Computed values

r²SCAN+rVV10 gives the etch step *RuF + *F → RuF2(g) (the Ru is an adatom, and takes F from the terrace) on RuAl(110), terrace coverage 4.0 F/nm² (1.00 nm² cell) (remark: r2SCAN+rVV10's magnetism here may be an artefact) a r(Ru-F) at the TS, bond formed of 2.22 Å, an Al-F separation at the saddle point (bond broken in the reaction) of 2.56 Å, a Ru-F separation at the saddle point (bond broken in the reaction) of 4.00 Å and a lower bound on the imaginary frequency of the first-order saddle point of 143 1/cm.